Calculated properties

Crystal  Symmetry  System  Functional  Cleavage energy [J/m²]
NaH3O2  #61  2D form, 2-layer-thick film  HSE06+D3  0.42